Simulation summary

With r2SCAN meta-GGA, we obtain for an O atom (bonded to 2 Ga and 1 Zn; 2.99 Å from the defect) at an O vacancy (charge 0; the missing O was bonded to 3 In and 1 Ga; nearest metals In at 1.6 Å, In at 2.2 Å, In at 2.5 Å, Ga at 2.6 Å and Zn at 3.4 Å) in underdense amorphous InGaZnO₄ of density 4.75 g/cm³ (remark: such values missed their lab check; a learned potential made the glass; the sign means little, as η is near 1) a ¹⁷O NMR quadrupolar coupling parameter C_Q of 4.82 MHz and a quadrupolar asymmetry parameter ηQ of 0.90.